First-principles data

Ti3Ni3Pd intermetallic in P63/m / r2SCAN / principal component of the electric field gradient at the titanium site: 1.48 ×10²¹ V/m² / Ti-site field-gradient asymmetry parameter: 0.40 / magnitude of the Ti quadrupole coupling constant: 8.83 MHz / highest nuclear quadrupole resonance frequency of titanium: 1.86 MHz / principal component of the electric field gradient at the nickel site: 6.00 ×10²¹ V/m² / Ni-site field-gradient asymmetry parameter: 0.42